Simulation summary

wolframite-type ScTaO4 (space group P2/c) / r²SCAN+rVV10 / interfacial adhesion work W_adh with Ag(001) at the r²SCAN+rVV10 level: 0.68 J/m2 / excess energy per unit area of the interface with silver (001) at the r²SCAN+rVV10 level: 1.84 J/m2 / wetting ratio with the silver (001) surface calculated using r2SCAN with the rVV10 van der Waals correction: 0.27
ordered Cd0.25Zn0.75Se (space group P-43m) / r²SCAN+rVV10 / interfacial adhesion work W_adh with Ag(001) at the r²SCAN+rVV10 level: 0.91 J/m2 / excess energy per unit area of the interface with silver (001) at the r²SCAN+rVV10 level: 1.01 J/m2 / wetting ratio with the silver (001) surface calculated using r2SCAN with the rVV10 van der Waals correction: 0.36
alpha-SrAl2O4 / r²SCAN+rVV10 / interfacial adhesion work W_adh with Ag(001) at the r²SCAN+rVV10 level: 0.85 J/m2 / wetting ratio with the silver (001) surface calculated using r2SCAN with the rVV10 van der Waals correction: 0.33
alpha-CsSO2F (space group Pnma) / r²SCAN+rVV10 / interfacial adhesion work W_adh with Ag(001) at the r²SCAN+rVV10 level: 0.26 J/m2 / excess energy per unit area of the interface with silver (001) at the r²SCAN+rVV10 level: 1.24 J/m2 / wetting ratio with the silver (001) surface calculated using r2SCAN with the rVV10 van der Waals correction: 0.10
2H-CuScO2 (space group P6_3/mmc) / r²SCAN+rVV10 / interfacial adhesion work W_adh with Ag(001) at the r²SCAN+rVV10 level: 0.84 J/m2 / excess energy per unit area of the interface with silver (001) at the r²SCAN+rVV10 level: 1.52 J/m2 / wetting ratio with the silver (001) surface calculated using r2SCAN with the rVV10 van der Waals correction: 0.33
LiSO3F (space group C2/m) / r²SCAN+rVV10 / interfacial adhesion work W_adh with Ag(001) at the r²SCAN+rVV10 level: 0.12 J/m2
CdSe2O5 (space group C2/c) / r²SCAN+rVV10 / interfacial adhesion work W_adh with Ag(001) at the r²SCAN+rVV10 level: 0.41 J/m2
MgGaAlTe4 (space group I-4), partner: Ag(001), face: (2 1 1) / r²SCAN+rVV10 / interfacial adhesion work W_adh with Ag(001) at the r²SCAN+rVV10 level: 0.93 J/m2 / wetting ratio with the silver (001) surface calculated using r2SCAN with the rVV10 van der Waals correction: 0.36
Sr4As2O (space group I4/mmm) / r²SCAN+rVV10 / interfacial adhesion work W_adh with Ag(001) at the r²SCAN+rVV10 level: 1.03 J/m2
CuScSeS (space group C2/m) / r²SCAN+rVV10 / interfacial adhesion work W_adh with Ag(001) at the r²SCAN+rVV10 level: 0.78 J/m2 / excess energy per unit area of the interface with silver (001) at the r²SCAN+rVV10 level: 0.95 J/m2 / wetting ratio with the silver (001) surface calculated using r2SCAN with the rVV10 van der Waals correction: 0.31
Cd4TeS3 (space group I-42m), partner: Ag(001) / r²SCAN+rVV10 / interfacial adhesion work W_adh with Ag(001) at the r²SCAN+rVV10 level: 0.93 J/m2 / wetting ratio with the silver (001) surface calculated using r2SCAN with the rVV10 van der Waals correction: 0.36
Ca3AsI3 (space group I4132) / r²SCAN+rVV10 / interfacial adhesion work W_adh with Ag(001) at the r²SCAN+rVV10 level: 0.69 J/m2 / excess energy per unit area of the interface with silver (001) at the r²SCAN+rVV10 level: 0.98 J/m2 / wetting ratio with the silver (001) surface calculated using r2SCAN with the rVV10 van der Waals correction: 0.27
Zn2GeS4 (space group I-42m) / r²SCAN+rVV10 / interfacial adhesion work W_adh with Ag(001) at the r²SCAN+rVV10 level: 0.82 J/m2
M-LiTa3O8 / r²SCAN+rVV10 / interfacial adhesion work W_adh with Ag(001) at the r²SCAN+rVV10 level: 0.47 J/m2 / excess energy per unit area of the interface with silver (001) at the r²SCAN+rVV10 level: 2.02 J/m2 / wetting ratio with the silver (001) surface calculated using r2SCAN with the rVV10 van der Waals correction: 0.19
Ba4Te2I3 (space group Immm), partner: Ag(001) / r²SCAN+rVV10 / interfacial adhesion work W_adh with Ag(001) at the r²SCAN+rVV10 level: 1.06 J/m2 / wetting ratio with the silver (001) surface calculated using r2SCAN with the rVV10 van der Waals correction: 0.41
Fe2Co3 (space group I4/mmm), partner: Ag(001), face: (0 0 1) / r²SCAN+rVV10 / interfacial adhesion work W_adh with Ag(001) at the r²SCAN+rVV10 level: 3.26 J/m2 / wetting ratio with the silver (001) surface calculated using r2SCAN with the rVV10 van der Waals correction: 1.277 / excess energy per unit area of the interface with silver (001) at the r²SCAN+rVV10 level: 1.17 J/m2